Calculations on a surface Mo atom (bonded to 10 Mo, and to Cl of the adsorbate; level with the adsorbate-free surface's top heavy atom; one of 5 alike) beside the adsorbed product of the step TiCl4 → TiCl3* + Cl* on clean Mo(110) (coverage 0.89 per nm²) with RPBE ΔSCF on r2SCAN+rVV10 geometries (remark: its lab check passed, but had no case like this; the product may have lower forms) yield a core-level Mo 3d5/2 binding energy (from the Fermi level, calibrated to one measured line) of 227.73 eV and a core-level Mo 3d5/2 binding-energy shift (relative to the substrate's own line) of -0.17 eV.